First-principles data

Q: What does PET-MAD-S 1.6 (machine-learned potential) give for AlGa3As2P2 [Cmm2]?
A: The AlGa₃P₄–AlGa₃As₄ mixing energy (P-43m endmembers as reference) is 8.861 meV atom⁻¹.

Q: What does GFN1-xTB (tight binding) give for rhombohedral Ga₃AlAs₃P [R3m, rhombohedral]?
A: The AlGa₃P₄–AlGa₃As₄ mixing energy (P-43m endmembers as reference) is -16.10 meV atom⁻¹.